| Crystal | Symmetry | Case | Method | Remark | Band gap at the r2SCAN peak stress (highest occupied to lowest unoccupied level, zero if the solute adds carriers) [eV] |
|---|---|---|---|---|---|
| Si | Fd-3m | ordered alloy with Sn on 1 of 32 Si sites, neutral Si31Sn cell of symmetry I-43m, in shear on (111) along [11-2], other stresses relaxed | r2SCAN meta-GGA | on a coarse k-mesh that may miss the band edges | 0.00 |